Computed values

## a free-standing (011) film of 16 cation layers cut from polar orthorhombic (Pca21) HfO2, polar axis c, bare, faces named by its polarization as cut
r²SCAN on r²SCAN+rVV10 geometries results
remark: not checked against measurements
bulk energy difference ΔE, parent phase minus monoclinic (P21/c) phase: 61.7 meV per cation